Task: estimate the r2SCAN meta-GGA result for Ga2(CN2)3 [R-3c].
Answer: shear modulus 47 GPa and Young's modulus 121 GPa

Task: estimate the r2SCAN meta-GGA result for Cd₂AlSbO₆ [P2₁/c].
Answer: bulk modulus 201 GPa